Q: What does DFT-PBEsol give for the (001) surface of TiTa2W4 in C2/m (21.3 Å film)?
A: The E<sub>vac</sub> − E<sub>F</sub> is 4.2 eV.

Task: estimate the OFR2 result for Pb substituting for Ga (14-fold site) in YRuGa3 in Pm-3m (1 in 18) (remark: doubtful: it includes the strain energy of another functional's geometry).
Answer: substitution energy 0.0 eV